Calculated properties

HgMn(SeO4)2 (space group C2/m) | r2SCAN+U | closest Se–O contact distance 1.62 Å | closest Mn–O contact distance 2.09 Å | closest Hg–O contact distance 2.17 Å
ZnGa3Sn (space group P21/m) | r2SCAN | shortest Ga–Ga distance 2.54 Å | closest Zn–Ga contact distance 2.60 Å | closest Ga–Sn contact distance 2.75 Å
BaSr2Cu3O6 (space group P4/mmm) | r2SCAN | closest Cu–O contact distance 1.76 Å | closest Sr–O contact distance 2.61 Å | closest Ba–O contact distance 2.74 Å
ScPt9Sb2 (space group P4/mmm) | r2SCAN | shortest Pt–Pt distance 2.82 Å | closest Sc–Pt contact distance 2.82 Å | closest Pt–Sb contact distance 2.83 Å
Cs2La6N2Te7 (space group C2/m) | r2SCAN+rVV10 | closest La–N contact distance 2.27 Å | closest La–Te contact distance 3.20 Å | closest Cs–Te contact distance 3.93 Å
C14H18Cl2N6O6 (space group P-1) | r2SCAN+rVV10 | closest H–N contact distance 1.01 Å | closest H–O contact distance 1.03 Å | closest C–H contact distance 1.08 Å | closest C–O contact distance 1.23 Å | closest C–N contact distance 1.32 Å | closest C–Cl contact distance 1.74 Å
SrCu4Al6 (space group P-6m2) | r2SCAN | closest Cu–Al contact distance 2.47 Å | closest Sr–Al contact distance 3.21 Å
Y3Ni8Pt (space group R3m) | r2SCAN | shortest Ni–Ni distance 2.44 Å | closest Ni–Pt contact distance 2.76 Å | closest Y–Ni contact distance 2.76 Å
La3Ga3Al2 (space group Cmcm) | r2SCAN | closest Ga–Al contact distance 2.63 Å | closest La–Ga contact distance 3.15 Å
In2ThCl6 (space group P2_1/c) | r2SCAN+rVV10 | closest Th–Cl contact distance 2.68 Å | closest In–Cl contact distance 3.09 Å
ZrVAl6 (space group P4/mmm) | r2SCAN | shortest Al–Al distance 2.72 Å | closest V–Al contact distance 2.72 Å | closest Zr–Al contact distance 2.72 Å
BaMg9Zn2 (space group I41/amd) | r2SCAN | closest Mg–Zn contact distance 2.89 Å | closest Ba–Mg contact distance 3.76 Å
MgRhZn (space group Amm2) | r2SCAN | closest Rh–Zn contact distance 2.63 Å | closest Mg–Zn contact distance 2.66 Å | closest Mg–Rh contact distance 2.67 Å
KMnO2 (space group P2_1/m) | r2SCAN+U | closest Mn–O contact distance 1.91 Å | closest K–O contact distance 2.62 Å
K2Al2O(PO4)2 (space group P-1) | r2SCAN | closest P–O contact distance 1.49 Å | closest Al–O contact distance 1.69 Å | closest K–O contact distance 2.68 Å
C8H6FNO (space group P2_1) | r2SCAN+rVV10 | closest H–N contact distance 1.02 Å | closest C–H contact distance 1.08 Å | closest C–O contact distance 1.23 Å | closest C–F contact distance 1.36 Å | shortest C–C distance 1.38 Å